| compound | space group | functional | remark | result |
|---|---|---|---|---|
| AsCuMoS | R3m | HSE06 hybrid DFT | - | calculated energy gap 0.71 eV |
| IrLaO5Y | C2/m | r2SCAN meta-GGA | - | ΔEf -2.72 eV atom⁻¹ |
| (230)-oriented Rb3SbTe4 surface | Pnma | r2SCAN+rVV10 | - | E_surf 0.29 J/m² |
| O2ScSr | Pmn21 | r2SCAN meta-GGA | the magnetic order is undecided | net spin moment 0.00 μB per atom |